| Crystal | Symmetry | System | Method | Remark | Result |
|---|---|---|---|---|---|
| rutile SnO2 | P42/mnm | Fe on Sn's site, in its lowest form at each charge | DD-r²SCAN | the supercell may bias an open shell's anisotropy; not checked against measurements | lowest principal value of the elastic dipole (positive if it expands the crystal) (charge 0) -14.2 eV; middle principal value of the elastic dipole (positive if it expands the crystal) (charge 0) -7.1 eV; highest principal value of the elastic dipole (positive if it expands the crystal) (charge 0) -4.1 eV |
| alpha-Al2O3 | #167 | nitrogen–germanium complex (N_O–Ge_Al), in its lowest form at each charge | DD-r²SCAN | the pair may not be bound; not checked against measurements | lowest principal value of the elastic dipole (positive if it expands the crystal) (charge -2, Fermi level at the valence band top) 8.7 eV; middle principal value of the elastic dipole (positive if it expands the crystal) (charge -2, Fermi level at the valence band top) 36.4 eV; highest principal value of the elastic dipole (positive if it expands the crystal) (charge -2, Fermi level at the valence band top) 40.3 eV |